Computed values

1. Re2Al [I4/mmm], antisite disorder, long-range order parameter 0.74, where 1 is ordered and 0 random: PBEsol (remark: a cell changed shape, which a film might not allow) typical Al–Al nearest-neighbor distance 2.73 angstrom, typical dNN(Al→Re) 2.61 angstrom, typical Re–Re nearest-neighbor distance 2.61 angstrom
2. trititanium aluminide [P6₃/mmc], random distribution of Al on the Ti sublattice, 6.2 defects per 100 lattice sites, i.e. 8% of the Ti sublattice: PBEsol typical Al–Al nearest-neighbor distance 2.82 angstrom, typical dNN(Al→Ti) 2.79 angstrom, typical Ti–Ti nearest-neighbor distance 2.79 angstrom
3. Cu3Al [Pmmn], antisite disorder, long-range order parameter 0.75, where 1 is ordered and 0 random: PBEsol typical Al–Al nearest-neighbor distance 2.70 angstrom, typical dNN(Al→Cu) 2.51 angstrom, typical Cu–Cu nearest-neighbor distance 2.54 angstrom